HSE gives BeCdSn₂P₄ (No. 82) a high-frequency dielectric constant ε∞ of 9.65, a RI of 3.11, a linear birefringence of 0.016, a reflectivity below the band gap of 0.263 and an electronic dipole polarizability of 32.0 Å³ per formula unit.
HSE predicts that Ba2CePtO6 (Fm-3m) has a high-frequency dielectric constant ε∞ of 5.39, a RI of 2.32, a linear birefringence of 0.000, a reflectivity below the band gap of 0.158 and an electronic dipole polarizability of 21.3 Å³ per formula unit.
HSE predicts that Ca5Ta4O15 (P-3c1) has a high-frequency dielectric constant ε∞ of 4.02, a RI of 2.00, a linear birefringence of 0.104, a reflectivity below the band gap of 0.112 and an electronic dipole polarizability of 35.7 Å³ per formula unit.
HSE gives Sr₃BCNCl₂ (No. 62) a high-frequency dielectric constant ε∞ of 3.77, a RI of 1.94, a linear birefringence of 0.190, a reflectivity below the band gap of 0.102 and an electronic dipole polarizability of 19.9 Å³ per formula unit.